Calculations on BaTiN2 in P4/nmm with the study of doping limits (r²SCAN, against HSE06's band edges) yield a p-type doping limit above the valence-band top of 0.39 eV and a n-type doping limit below the conduction-band bottom of -1.03 eV.
Calculations on Ba2CrN3 in Cmce with DFT (r2SCAN) yield a net magnetic moment of 0.00 μB/atom.
With r²SCAN+U, we obtain for Sr15AgCu8O24 in C2 a volume of 14.4 Å³/atom.
With a hydrogen-like model (on r²SCAN+rVV10's band mass), we obtain for the V_Sb defect in Ba3PdSb2 in Pnma (remark: a hydrogen-like estimate) a defect's donor level by HSE06, below the conduction-band bottom of 0.03 eV.
Calculations on LiCuAl2Te4 in I-4 with optB86b-vdW yield a density of 4.62 g/cm³ and an energy above competing phases of 8 meV/atom.
With DFT (r2SCAN), we obtain for the neutral V_N defect in Ti4ZnN2 in P63/mmc (N-rich) a formation energy of 4.64 eV.
With r²SCAN+rVV10, we obtain for NaInAl2Te4 in I422 a shear modulus of 17 GPa and a Young's modulus of 41 GPa.
With DFT (r2SCAN), we obtain for Sc3VO in P4/mmm a largest atomic moment of 2.99 μB, a magnetisation of 0.00 T, a size of the spin polarisation at Fermi level of 0.00 % and a lead of parallel spins over the best other order of -189 meV per magnetic atom.
Calculations on AlSiTe in R-3m with DFT (r2SCAN) yield an electron mass in the lightest direction of 0.58 mₑ, an electron mass in the heaviest direction of 1.18 mₑ, an electrons' distance to the next band at their edge of 0.12 eV, an electrons' least distance to the next band, among the states near their edge of 0.01 eV, a distance from the electrons' edge to the other spin's of 0.00 eV and a hole mass in the lightest direction of 0.19 mₑ.
Calculations on HfCu6Si2 in P4/mmm with r²SCANh yield a volume of 12.9 Å³/atom.
Calculations on Zn3WO6 in R3 with r²SCAN+rVV10 yield a volume of 10.6 Å³/atom.
Calculations on Bi16ZrO19(SO3)7 in P1 with hybrid DFT (HSE06) yield a formation energy of -1.26 eV/atom.